First-principles data

compound  symmetry  functional  enthalpy of formation [eV per atom]
trigonal EuAl2Si2O8  P-3c1  r2SCAN  -3.23
HfCoSn  P-62m  r2SCAN  -0.38
tetragonal Pt7CuGe2  I4/mmm  r2SCAN  -0.29
monoclinic MgZrZn11  C2/m  r2SCAN  -0.12